Simulation summary

We ran HSE06 ΔSCF on r2SCAN+rVV10 geometries on a C atom (in C4H13N2OSn; bonded to 3 H and N; one of 4 alike) of the adsorbed product of the step O-Sn(NMe2)3* + H2O → O-Sn(NMe2)2(OH)* + HNMe2 (earlier: Sn(NMe2)4 binds at O-H and loses NMe2 as HNMe2) on monoclinic HfO2(-111) hydroxylated to 2.3 bridged and 2.3 terminal OH groups/nm² (adsorbate coverage of 0.76 per nm²) (remark: not checked against measurements; the product may have lower forms) and found that its C 1s core-level shift relative to C bonded to 3 H and N in gas-phase Sn(NMe2)4 is -0.09 eV.
When interstitial Ir in 4H-SiC (P63mc) (4H polytype, charge +1, atom: C with 2 Si at 1.77 to 1.85 Å and 1 Ir at 1.83 Å, 1.8 Å from the defect) is calculated with r2SCAN ΔSCF (remark: such values missed their lab check), the C 1s BE shift referenced to the same crystallographic site in the pristine host is 0.62 eV, the ΔEB(C 1s) relative to the perfect-crystal C site average is 0.60 eV, the initial-state contribution to the C 1s core-level shift relative to the same site in the perfect crystal is 1.32 eV and the core-hole screening component of the carbon 1s XPS chemical shift vs. the same crystallographic site in the defect-free crystal is -0.70 eV.
When a C atom (in C2H5Zn; bonded to 3 H and C) of the adsorbed product of the step S-H* + ZnEt2 → S-ZnEt* + C2H6 on Ge(100)-(2×1), with one SH and one H on each dimer, and every SH on the same side of the row (coverage 0.78 per nm²) is calculated with HSE06 ΔSCF on r2SCAN+rVV10 geometries (remark: not checked against measurements; the product may have lower forms), the core-level C 1s binding-energy shift relative to C bonded to 3 H and C in gaseous ZnEt2 is -1.04 eV.
When a C atom (in C12H15Hf; bonded to H, 2 C and Hf; one of 8 alike) of the adsorbed product of the step O-Hf(MeCp)2(OMe)* → O-HfH(MeCp)2* + H2C=O (earlier: Hf(MeCp)2Me(OMe) binds at O-H and loses Me as CH4) on α-cristobalite SiO2(101) with 4.9 single silanols per nm² (coverage 0.61 per nm²) is calculated with HSE06 ΔSCF on r2SCAN+rVV10 geometries (remark: not checked against measurements; the product may have lower forms), the core-level C 1s binding-energy shift (relative to C bonded to H, 2 C and Hf in gaseous Hf(MeCp)2Me(OMe), a mean over 4 such atoms) is 0.46 eV.
We ran r2SCAN ΔSCF on r2SCAN+rVV10 geometries on a C atom (bonded to 3 H and C) of intact adsorbed butanal on bare W(110) (coverage 0.88 per nm²) (remark: not checked against measurements; the hole is probably overscreened in this small cell) and found that its core-level C 1s binding-energy shift (relative to C bonded to 3 H and C in gaseous butanal, after adding the adsorbate-free surface's work function) is -0.82 eV and its final-state (screening) part of the C 1s shift (relative to C bonded to 3 H and C in gaseous butanal, after adding the adsorbate-free surface's work function) is -1.65 eV.
When a C atom (bonded to N and 3 C) of intact adsorbed Ta(NtBu)(NEt2)3 on bare (111)-oriented iridium surface (adsorbate coverage of 0.63 per nm²) is calculated with r2SCAN ΔSCF on r2SCAN+rVV10 geometries (remark: not checked against measurements), the core-level C 1s binding-energy shift (relative to C bonded to N and 3 C in gaseous Ta(NtBu)(NEt2)3, after adding the adsorbate-free surface's work function) is 0.53 eV, the initial-state part of the C 1s shift (relative to C bonded to N and 3 C in gaseous Ta(NtBu)(NEt2)3, after adding the adsorbate-free surface's work function) is 2.35 eV and the final-state (screening) part of the C 1s shift (relative to C bonded to N and 3 C in gaseous Ta(NtBu)(NEt2)3, after adding the adsorbate-free surface's work function) is -1.82 eV.
When a C atom (in C4H12NSi; bonded to 3 H and N; one of 2 alike) of the adsorbed product of the step SiMe2(NMe2)2 → SiMe2(NMe2)* + NMe2* on clean (0001) face of Al2O3 in the alpha phase (adsorbate coverage of 0.73 per nm²) is calculated with PBEsol ΔSCF on r2SCAN+rVV10 geometries (remark: not checked against measurements; the product may have lower forms), the C 1s core-electron binding energy shift (ΔCEBE) from C with 3 H and one N as bonded neighbors in an isolated Me2Si(NMe2)2 molecule is -0.37 eV.
We ran PBEsol ΔSCF on r2SCAN+rVV10 geometries on a C atom (bonded to N and 3 C) of intact adsorbed Ta(NtBu)(NEt2)3 on adsorbate-free β-Si3N4(0001) (adsorbate coverage of 0.67 per nm²) (remark: not checked against measurements; the surface is metastable, as it has a lower form) and found that its core-level C 1s binding-energy shift (relative to C bonded to N and 3 C in gaseous Ta(NtBu)(NEt2)3) is 0.99 eV.
We ran PBEsol ΔSCF on r2SCAN+rVV10 geometries on a C atom (in C4H10AlO; bonded to 3 H and Al) of the adsorbed product of the step AlMe2(OiPr) → AlMe(OiPr)* + Me* on clean wurtzite ZnO(10-10) (adsorbate coverage of 0.75 per nm²) (remark: not checked against measurements; the product may have lower forms) and found that its C 1s core-level shift (CLS) referenced to C coordinated by 3 H and Al in the free Al(CH3)2(OiPr) molecule is -0.91 eV.
When a C atom (in CH3Zn; bonded to 3 H and Zn) of reacted ZnMe2 (split into CH3Zn (on Mo) and CH3 (on Mo)) on bare (110)-oriented molybdenum surface (adsorbate coverage of 0.89 per nm²) is calculated with r2SCAN ΔSCF on r2SCAN+rVV10 geometries (remark: not checked against measurements; other products may be lower; a charge-transfer final state, so the main line may lie higher), the ΔBE(C 1s) + Φ(adsorbate-free surface), relative to C coordinated to 3 H and one Zn in gaseous ZnMe2 is -2.05 eV and the final-state (screening) part of the C 1s shift (relative to C bonded to 3 H and Zn in gaseous ZnMe2, after adding the adsorbate-free surface's work function) is -2.29 eV.
When a C atom (bonded to 3 H and Ga, and to Zr of the surface) of intact adsorbed GaMe3 on pristine (-111) facet of m-ZrO2 (adsorbate coverage of 0.75 per nm²) is calculated with HSE06 ΔSCF on r2SCAN+rVV10 geometries (remark: not checked against measurements), the C 1s binding energy shift with respect to C bound to 3 H and one Ga in gaseous trimethylgallium is -1.02 eV.